Computed values

Task: estimate the r2SCAN+rVV10 result for Li3Ba3LaSm2O9 [C2221] (remark: 4f moments left out).
Answer: net magnetization 0.00 μB/atom

Task: estimate the r2SCAN+U result for NiCr2O7 [P-1] (remark: the magnetic order is undecided).
Answer: net magnetization 0.00 μB/atom

Task: estimate the r2SCAN+rVV10 result for Ag3TaF8 [P1].
Answer: net magnetization 0.00 μB/atom

Q: What does HSEsol give for In15GeTe8S16 [Cm]?
A: The net magnetization is 0.00 μB/atom.

Q: What does DFT-r2SCAN give for Hf5As4 [Cmce]?
A: The net magnetization is 0.00 μB/atom.

Q: What does r2SCAN+rVV10 give for GaVI2Br [Pnma]?
A: The net magnetization is 0.00 μB/atom.

Q: What does DFT-r2SCAN give for BiIn16V15O64 [P1]?
A: The net magnetization is 0.00 μB/atom.

Q: What does DFT-r2SCAN give for Tl2S [P63/mmc]?
A: The net magnetization is 0.00 μB/atom.

Q: What does DFT-r2SCAN give for Pt7Ag5B2 [P31m]?
A: The net magnetization is 0.00 μB/atom.

Q: What does DFT-r2SCAN give for Rb2Mg2SbAs [P4mm]?
A: The net magnetization is 0.00 μB/atom.

Task: estimate the HSEsol result for SrNiO2 [R-3].
Answer: net magnetization 0.00 μB/atom

Q: What does DFT-r2SCAN give for V7FeB8 [Pmm2]?
A: The net magnetization is 0.00 μB/atom.